Calculated properties

[r2SCAN] Cd4PbTe5 in R-3m, no. 166, at 1.5 gigapascals: unit-cell parameter a = 4.316 Å, c = 53.03 Å, D_calc = 7.539 g/cc, mean nearest-neighbour distance = 3.031 Å, shortest Cd nearest-neighbour distance = 3.004 Å, maximum first-shell bond length around cadmium = 3.047 Å
[LDA] MnCo2Ni in I-4m2, no. 119: C12 = 203.5 GPa, C13 = 203.8 GPa, C33 = 416.3 GPa, C44 = 198.9 GPa, maximum local spin moment = 1.441 μB, magneto-crystalline anisotropy energy per atom (positive values indicate an easy axis) = -0.007 meV atom⁻¹